DFT results

α-cristobalite SiO₂(101) with 4.9 Q3 silanols (single Si-OH) per nm², reaction O-AlMe2* → O-Al(CH2)* + CH4 (hydrogen transfer between ligands; following O-H* + AlMe3 → O-AlMe2* + CH4; the grafted Al is bonded to one O and one OH of the surface), 1.63 nm² supercell | ωB97M-V//r²SCAN+rVV10 with a CCSD(T) cluster correction (remark: not checked against measurements; a lower path may exist) | E_a 3.46 eV
otherwise H-passivated Si(110) surface, reaction Si2H5* → SiH* + SiH4(g) (elimination from an adsorbed fragment; the group's SiH3 leaves with one of its own H atoms) at two bonded surface atoms (Si-Si2H5 and Si-H), 1.25 nm² supercell | rev-vdW-DF2//r²SCAN+rVV10 (remark: not checked against measurements; no saddle was found) | E_a 1.92 eV